DFT results

Within r²SCAN on r²SCAN+rVV10 geometries, a surface Mo atom (bonded to H and 10 Mo, and to C and Hf of the adsorbate; 0.1 Å above the adsorbate-free surface's top heavy atom; one of 2 alike) beside reacted HfCp2Cl2 (split into C10H9ClHf (on Mo), H (on Mo) and Cl (on Mo)) on bare Mo(110) surface (adsorbed at an areal density of 0.89/nm²) (remark: other products may be lower) is found to have a Q_Bader of Mo (ground state) of 0.18 e, a Bader charge of Mo with the core hole (hole charge included) of -0.28 e and a peak-to-peak variation of the initial-state molybdenum 3d5/2 shift among like atoms of 0.16 eV.

Mo_i in amorphous Si2N2O (charge state +1, averaged over cells) was studied in DFT (r2SCAN) (remark: a learned potential made the glass; an electronic state is unsure), where its Bader atomic charge of Mo at the TS of the hop equals 0.90 e, its total spin moment at the transition state (TS) of the hop equals 3 μB, its distance between Mo and the closest neighboring atom in the activated state of migration equals 2.14 Å and its host strain energy at the saddle point of the hop equals 1.99 eV.

Within r²SCAN on r²SCAN+rVV10 geometries, a Mo atom (bonded to 2 O and 2 Cl, and to N of the surface) of intact adsorbed MoO2Cl2 on AlN(10-10) (clean surface) (adsorbed at an areal density of 1.08/nm²) (remark: partly dissociated, with a bond stretched by over 18%; at best metastable, as a reacted form is lower; less sure, as electrons probably drifted into a level that the hole pulls down) is found to have a Bader charge of Mo with the core hole (hole charge included) of 2.11 e and an increase in the adsorbate's Bader electron population with the core hole (an overestimate of the charge transfer) of 0.73.

Within r²SCAN on r²SCAN+rVV10 geometries, a Mo atom (in C10H24MoN3; bonded to 3 N, and to O of the surface) of the adsorbed product of the step O-H* + Mo(NtBu)2(NMe2)2 → O-Mo(NtBu)2(NMe2)* + HNMe2 on α-Al2O3 (0001) (hydroxylated, bridging OH: 15.3 nm⁻²) (adsorbed at an areal density of 0.73/nm²) (remark: the product may have lower forms) is found to have a Q_Bader of Mo (ground state) of 2.32 e, a Bader charge of Mo with the core hole (hole charge included) of 1.99 e and an increase in the adsorbate's Bader electron population with the core hole (an overestimate of the charge transfer) of 0.30.